Calculated properties

Within r²SCAN+rVV10, a single Al adatom at a close-packed step of Cu(100) is found to have a step attachment energy at the ascending step edge, relative to the terrace (negative if bound to the step) of -0.506 eV.
Within RPBE, one adsorbed Ir atom at a B-type step (triangular microfacet) of Ir(111) with an alternating Ir–Mg step edge (remark: the adatom is metastable, as it's lower once it enters or rearranges the surface; the added element's arrangement is assumed) is found to have a step attachment energy at the ascending step edge, relative to the terrace (negative if bound to the step) of -0.830 eV.